Mg2VPd9 (space group P4/mmm) by DFT (r2SCAN) → ⟨q_Bader⟩(Mg) 1.61 e, ⟨q_Bader⟩(V) 1.31 e, ⟨q_Bader⟩(Pd) -0.50 e
triclinic C18H28Br2 (space group #2) by r2SCAN+rVV10 → ⟨q_Bader⟩(C) 0.00 e, ⟨q_Bader⟩(H) 0.00 e, ⟨q_Bader⟩(Br) -0.09 e
monoclinic BaThI6 (space group #9) by r2SCAN+rVV10 → ⟨q_Bader⟩(Ba) 1.52 e, ⟨q_Bader⟩(Th) 2.25 e, ⟨q_Bader⟩(I) -0.63 e
rhombohedral KCd4Sb3 (space group #166) by r2SCAN+rVV10 → ⟨q_Bader⟩(K) 0.78 e, ⟨q_Bader⟩(Cd) 0.36 e, ⟨q_Bader⟩(Sb) -0.74 e
monoclinic Hg3Tl4O2 (space group #12) by r2SCAN+rVV10 → ⟨q_Bader⟩(Hg) -0.06 e, ⟨q_Bader⟩(Tl) 0.61 e, ⟨q_Bader⟩(O) -1.12 e
orthorhombic Na6HgTe4 (space group #44) by r2SCAN+rVV10 → ⟨q_Bader⟩(Na) 0.83 e, ⟨q_Bader⟩(Hg) 0.12 e, ⟨q_Bader⟩(Te) -1.28 e
monoclinic AlAsS3 (space group #12) by r2SCAN+rVV10 → ⟨q_Bader⟩(Al) 2.35 e, ⟨q_Bader⟩(As) 0.81 e, ⟨q_Bader⟩(S) -1.05 e
cubic InAl3Sb4 (space group #215) by r2SCAN+rVV10 → ⟨q_Bader⟩(In) 0.51 e, ⟨q_Bader⟩(Al) 1.80 e, ⟨q_Bader⟩(Sb) -1.47 e
orthorhombic Zr9V4S (space group #63) by DFT (r2SCAN) → ⟨q_Bader⟩(Zr) 0.47 e, ⟨q_Bader⟩(V) -0.61 e, ⟨q_Bader⟩(S) -1.76 e
AgAuSbTe3 (space group P21/m) by r2SCAN+rVV10 → ⟨q_Bader⟩(Ag) 0.16 e, ⟨q_Bader⟩(Au) -0.24 e, ⟨q_Bader⟩(Sb) 0.56 e, ⟨q_Bader⟩(Te) -0.16 e
monoclinic LaCoAl (space group #12) by DFT (r2SCAN) → ⟨q_Bader⟩(La) 1.12 e, ⟨q_Bader⟩(Co) -1.63 e, ⟨q_Bader⟩(Al) 0.52 e
hexagonal Mg5In4 (space group #193) by DFT (r2SCAN) → ⟨q_Bader⟩(Mg) 1.40 e, ⟨q_Bader⟩(In) -1.74 e
hexagonal Ti4GeN3 (space group #194) by DFT (r2SCAN) → ⟨q_Bader⟩(Ti) 1.66 e, ⟨q_Bader⟩(Ge) -1.07 e, ⟨q_Bader⟩(N) -1.85 e
EuOsRhSi2 (space group I-4m2) by DFT (r2SCAN) → ⟨q_Bader⟩(Eu) 1.43 e, ⟨q_Bader⟩(Os) -1.52 e, ⟨q_Bader⟩(Rh) -0.96 e, ⟨q_Bader⟩(Si) 0.53 e
orthorhombic Cs3InI4 (space group #65) by r2SCAN+rVV10 → ⟨q_Bader⟩(Cs) 0.81 e, ⟨q_Bader⟩(In) 0.66 e, ⟨q_Bader⟩(I) -0.77 e
Au4InAl (space group C2/m) by DFT (r2SCAN) → ⟨q_Bader⟩(Au) -0.68 e, ⟨q_Bader⟩(In) 0.89 e, ⟨q_Bader⟩(Al) 1.82 e
monoclinic Sc7HfZr4 (space group #10) by DFT (r2SCAN) → ⟨q_Bader⟩(Sc) 0.82 e, ⟨q_Bader⟩(Hf) -0.87 e, ⟨q_Bader⟩(Zr) -1.22 e
tetragonal Pb2IBrF2 (space group #99) by r2SCAN+rVV10 → ⟨q_Bader⟩(Pb) 1.41 e, ⟨q_Bader⟩(I) -0.55 e, ⟨q_Bader⟩(Br) -0.65 e, ⟨q_Bader⟩(F) -0.81 e
tetragonal Ba2Pd4GaGe3 (space group #115) by DFT (r2SCAN) → ⟨q_Bader⟩(Ba) 1.27 e, ⟨q_Bader⟩(Pd) -0.66 e, ⟨q_Bader⟩(Ga) 0.27 e, ⟨q_Bader⟩(Ge) -0.05 e
rhombohedral BaIrPd2Ga4 (space group #166) by DFT (r2SCAN) → ⟨q_Bader⟩(Ba) 1.21 e, ⟨q_Bader⟩(Ir) -1.05 e, ⟨q_Bader⟩(Pd) -0.71 e, ⟨q_Bader⟩(Ga) 0.32 e
monoclinic CuAl (space group #11) by DFT (r2SCAN) → ⟨q_Bader⟩(Cu) -1.40 e, ⟨q_Bader⟩(Al) 1.40 e
rhombohedral MgZr3Rh4 (space group #166) by DFT (r2SCAN) → ⟨q_Bader⟩(Mg) 1.57 e, ⟨q_Bader⟩(Zr) 1.65 e, ⟨q_Bader⟩(Rh) -1.63 e
orthorhombic Ca2SnSe4 (space group #62) by r2SCAN+rVV10 → ⟨q_Bader⟩(Ca) 1.52 e, ⟨q_Bader⟩(Sn) 1.31 e, ⟨q_Bader⟩(Se) -1.09 e
hexagonal LaSc2Cu9 (space group #194) by DFT (r2SCAN) → ⟨q_Bader⟩(La) 1.42 e, ⟨q_Bader⟩(Sc) 1.53 e, ⟨q_Bader⟩(Cu) -0.50 e